Calculated properties

Within DFT-r2SCAN, Sn3Ge5 (Cm) is found to have a lowest optical phonon frequency at Γ (imaginary shown as negative) of 42.25 cm^-1.

Within DFT-r2SCAN, B₂NiPt (Pmn2₁, #31) is found to have a ρ_calc of 11.78 g/cc, an average nearest-neighbor distance ⟨dNN⟩ of 1.955 angstrom, a length of lattice vector a of 3.004 angstrom, a b-axis lattice constant of 6.768 angstrom, a cell length c of 3.818 angstrom and an average distance from the Pt site to its 7 nearest neighbors of 2.470 angstrom.

FePt₃ (P4/mmm, #123) was studied in DFT-PBEsol, where its electronic DOS in a window of about ±0.4 eV centered on the Fermi energy equals 0.928 states/eV per atom and its largest on-site spin moment equals 3.296 Bohr magnetons. In experiments on FePt3 (Cu3Au type, Pm-3m), the ordered moment is 3.3 μB (for Fe, atomically ordered, neutron diffraction).

Within DFT-HSE06, BCRu₄Sc₂Si₂ (Amm2, #38) is found to have a ΔHf of -0.70 eV atom⁻¹.